Calculated properties

| compound | symmetry | system | functional | remark | result |
|---|---|---|---|---|---|
| clean TiN(100) | - | reaction [C4H10O3P]* + Ru(PhEt)(Et-chd) → [C4H10O3P]Ru(PhEt)* + Et-chd (Ru(PhEt)(Et-chd) = (1-ethyl-1,4-cyclohexadiene)(ethylbenzene)ruthenium) at a full inhibitor layer of butylphosphonic acid (bound by BuPO3H2 → PC4H10O3* + ½ H2; 5.6 per nm²), 1.78 nm² cell, gas at 10 Pa | transition-state theory on rev-vdW-DF2//r²SCAN+rVV10 | not checked against measurements; from a constrained structure, not a true saddle; with estimated vibrations | log10 of the reaction probability per collision (250 °C) -89.9 |
| amorphous InGaZnO4 | - | Zn atom (neighbours O at 1.92, 2.07, 2.12 and 2.18 Å; H at 1.97 Å; nearest metal Ga at 3.19 Å; 1.97 Å from the defect) at interstitial H (charge 0; as H on metal; nearest metals Zn at 2.0 Å, Ga at 2.5 Å, Zn at 2.6 Å, Ga at 2.8 Å and Ga at 3.2 Å) | LAK on r²SCAN geometries | a learned potential made the glass; the structure isn't a minimum in HSE06; this form is never the stable one in HSE06 | net s spin on the atom (in its PAW sphere) -0.002 electrons; net p spin on the atom (in its PAW sphere) 0.000 electrons; net d spin on the atom (in its PAW sphere) 0.020 electrons |
| copper (111) (clean starting surface, added bromine coverage 1.5 nm⁻²) | - | recoil ejection of Br from the surface, kick along the outward normal to the Br atom, which has 3 Br-Cu bonds to the surface and is outermost, 0.66 nm² cell at 0 K | r²SCAN+rVV10 on r²SCAN geometries | the same calculation in r2SCAN missed its lab check on differences between elements' cohesive energies | frozen-atom removal energy (to take neutral Br far away with every atom frozen) 3.40 eV |
| gaseous Sb(OH)⁻ | - | anion of: hydroxoantimony | ωB97M-V//ωB97X-D3(BJ) | - | ground-state spin multiplicity 2 |
| the reaction SiCl2I* → SiClI* + Cl* on Si-terminated Mo3Si(110) | - | - | rev-vdW-DF2 | - | Cl-Si distance in the transition state (breaking bond) 3.16 Å; magnitude of the transition state's imaginary frequency (rigid slab) 83 cm-1; net Bader charge on the adsorbate in the transition state -0.59 e; zero-point correction to the forward barrier -0.02 eV |
| Cu native-oxide surrogate, Cu2O(100) with 5.6 bridging OH per square nanometer | - | reaction O-H* + Ru(tmm)(CO)3 → O-Ru(CO)3(tmm·H)* (Ru(tmm)(CO)3 = tricarbonyl(trimethylenemethane)ruthenium) at a full inhibitor layer of bis(dimethylamino)dimethylsilane (bound by SiMe2(NMe2)2 + H* → SiC4H12N* + C2H7N; 1.4 per nm²), less one molecule per cell,, 1.43 nm² cell | HSE06-D3(BJ)//r²SCAN+rVV10 | not checked against measurements | transition-state energy (relative to the separated reactants) 0.23 eV; activation barrier (from the adsorbed state) 1.01 eV; shift of the transition-state energy by the inhibitor (inhibited less uninhibited surface, each at its best site) -0.08 eV; reaction energy (from the separated reactants to the adsorbed products) -0.25 eV |
| single Ir atom on freestanding 1H-MoS2 monolayer with an S divacancy formed by removing the top and bottom S atoms of one column | - | where it lands, in a periodic sheet of 79 atoms | r²SCAN+rVV10 | - | highest filled level relative to the vacuum (on the atom's side) -5.57 eV; lowest empty level relative to the vacuum (on the atom's side) -4.84 eV |
| amorphous In-Ga-Zn oxide (In:Ga:Zn = 1:3:6) | - | O atom (bonded to 1 In and 3 Zn; 3.89 Å from the defect) at interstitial H (charge -1; as a hydroxyl; nearest metals Zn at 2.4 Å, Ga at 2.4 Å, Zn at 2.6 Å, Ga at 2.9 Å and Zn at 3.2 Å) | HSE06 on r²SCAN geometries | such values missed their lab check; a learned potential made the glass; it may ionize in a larger cell; metals trap two of the electrons, and in HSE06 such forms are almost never as stable as charge +1 | quadrupole coupling C_Q of ¹⁷O -1.82 MHz |
| perovskite cell of 8 SrTiO3 units with 4 of its strontium atoms replaced by calcium | - | one quasi-random cell, (110) film at +2% biaxial strain, space group P1 | r²SCAN+rVV10 | not checked against measurements; for one orientation of the dopants | effective coordination number of Ca 8.1; largest displacement of Ca from its ideal site 0.48 Å; mean bond length of Ti 1.943 Å; shortest bond of Ti 1.814 Å; effective coordination number of Ti 5.4; largest displacement of Ti from its ideal site 0.22 Å |
| low-cristobalite SiO2 (101) facet terminated by single silanols at 4.9/nm² | - | C atom (in C6H17HfN2O; bonded to 3 H and N; 3.1 Å above the adsorbate-free surface's top heavy atom) of the adsorbed product of the step O-Hf(NEtMe)3* + H2O → O-Hf(NEtMe)2(OH)* + HNEtMe (earlier: Hf(NEtMe)4 binds at O-H and loses NEtMe as HNEtMe), coverage 0.61 per nm² | r²SCAN on r²SCAN+rVV10 geometries | the product may have lower forms | Bader charge of C (ground state) 0.35 e; Bader charge of C (with the core hole, counting its charge) -0.77 e; adsorbate's gain of Bader electrons with the core hole (which overstates the charge transfer) 0.08 |
| gas-phase reaction TeMe(NHtBu) → TeMe + NHtBu | - | - | ωB97M-V//PBE0-D3(BJ) | not checked against measurements; spin-orbit coupling is treated only roughly | bond dissociation enthalpy at 298 K 196.2 kJ/mol; Gibbs energy of reaction at 298 K and 1 bar 145 kJ/mol; Gibbs energy of reaction at 500 K and 1 bar 108 kJ/mol; Gibbs energy of reaction at 700 K and 1 bar 71 kJ/mol |
| CuAu-I ordered InGaAs2 | P-4m2 | vacancy of In next to interstitial H, an ordered alloy, in its lowest form at each charge | HSE06 | not checked against measurements | lowest principal value of the elastic dipole (positive if it expands the crystal) (charge 0) -21.1 eV; middle principal value of the elastic dipole (positive if it expands the crystal) (charge 0) -3.6 eV; highest principal value of the elastic dipole (positive if it expands the crystal) (charge 0) -1.8 eV |
| reaction of the HF2⁻ ion with Ge(SiH3)2F-H (a cluster model of SiGe) in water that breaks the Ge-H bond | - | 3 further explicit waters, etchant at 1 mol/L, direct path with no adduct | LC-ωPBE-D3(BJ)/SMD//B3LYP-D4 | this method missed its lab check | Gibbs energy of the reactant complex relative to the separated reactants (25 °C) 17.6 kJ/mol; Gibbs energy of the transition state relative to the separated reactants (2 Ge-F bonds form, Ge-H breaks and H transfer, 25 °C) 125.2 kJ/mol; Gibbs energy of the product complex relative to the separated reactants (25 °C) 0.2 kJ/mol |
| Ca/Si co-substituted wurtzite AlN with cation-site fractions of 4.17% Ca and 4.17% Si | - | stress-free, one quasi-random Al44Ca2Si2N48 cell | r2SCAN | not checked against measurements | lattice constant a 3.126 Å; lattice constant c 5.006 Å |
| SiH2Cl2 on unpassivated RuAl(110) | - | coverage 1.00 per nm², reacted: split into SiCl (on Ru), 2 × H (on Ru) and Cl (on Al and Ru), 2 Si-H and 1 Si-Cl bonds opened | vdW-DF2 | the same calculation in r2SCAN+rVV10 missed its lab check; other products may be lower | reactive adsorption energy from the gas (negative if exothermic) -2.37 eV |
| SiO2 on (001)-oriented Si | - | Si atom (bonded to 1 N at 1.72 Å and 3 Si at 2.34 to 2.42 Å; bonded to the added N; 0.7 Å into the Si from the interface) at a Si dangling bond (backed by three Si, a model of the Pb1 centre) with added NH2 (charge 0; 0.6 Å into the amorphous SiO2 from the interface) in a stack | HSE06 ΔSCF | atoms' shifts narrowly missed their lab check; one small model of the interface; the frozen core made Si's shifts 12% too large in test molecules | core-level Si 2p binding-energy shift (relative to the mean line inside the Si without the defect) 0.46 eV |
| amorphous InGaZnO_x (In/Ga/Zn molar ratio 4/2/3) | - | In atom (bonded to 6 O at 2.11 to 2.26 Å), defect-free, quenched sample 2 | r2SCAN | such values missed their lab check, which had only other elements; a learned potential made the glass | quadrupole coupling C_Q of ¹¹⁵In -160 MHz; field-gradient asymmetry η 0.60 |
| dissociative electron capture by gaseous HfClBr2 to give HfBr2⁻ and atomic chlorine | - | - | PBE0-D3(BJ)//ωB97X-D3(BJ) | not checked against measurements | thermochemical threshold energy at 0 K 3.88 eV |
| neutral Si–O bond hydrolysis in Si(OSiH3)2(OCH3)–OSiH3 (SiO2 cluster model) in water | - | 3 further explicit waters, in pure water, associative path | ωB97M-V/C-PCM//B3LYP-D4 | this method missed its lab check | Gibbs energy of the product complex relative to the separated reactants (25 °C) 33.9 kJ/mol |
| a single C adatom on Ir(111) | - | - | r²SCAN+rVV10 | this method missed its lab check on barriers | hopping diffusion barrier in the easiest direction 0.751 eV |
| reaction Al(iPr-amd)* → Al* + iPr-amd* on Al-terminated θ-CuAl2(001) | - | iPr-amd: N,N'-diisopropylacetamidinate | optB88-vdW//rev-vdW-DF2 | this method puts whole depositions too far uphill | reaction energy (each species adsorbed separately) -0.37 eV |
| Mg/Ti co-doped zinc-blende GaN (4.17% Mg and 4.17% Ti, as fractions of cation sites) | - | stress-free, one quasi-random Ga44Mg2Ti2N48 cell | r²SCAN+rVV10 | - | effective coordination number of N 4.0; mean bond length of N 1.947 Å |
| O vacancy near the monoclinic-HfO2(001)/amorphous-SiO2 interface | - | 0.7 Å into the monoclinic HfO2 from interface 1, total charge +2, reaction: H in the O vacancy + H on a nearby anion → the vacancy + H2 | HISS | one path at one site in one model; not checked against measurements | forward barrier 1.11 eV; reverse barrier 0.41 eV; reaction energy (final less initial state) 0.70 eV |
| amorphous SiCN:H dielectric whose H atomic fraction is 39% (represented by Si36N22C28H54) | - | one H2 molecule, at one cell's bottleneck, in a ring of 13 Si, 10 C and 3 N atoms, centred 1.99 Å from the nearest atom of the undisturbed glass, closest contact H to H 2.13 Å | r²SCAN+rVV10 | not checked against measurements; the glass is a bond-switching model | barrier to permeation (highest point of the easiest path through the glass, relative to the free gas) 0.21 eV; barrier to diffusion (highest point of the easiest path through the glass, relative to the lowest site) 0.34 eV; zero-point correction to the barrier to permeation 0.08 eV |